DFT results

Compound  Symmetry  Functional  Incompressibility [GPa]
Mg₃Hg₂Se₅  I4̄m2, no. 119  GGA-PBEsol  49
Mg₃Au₄Ga  P4/mmm, no. 123  MACE-MPA-0 (machine-learned potential)  76